First-principles data

- ZrGeSi4N8 in Pm: PET-MAD-S 1.6+D3(BJ) (machine-learned potential) (remark: doubtful: the cell and its end members may not have kept one structure) mixing energy relative to GeSi2N4 and ZrSi2N4 in the P21/m structure 45.72 meV per atom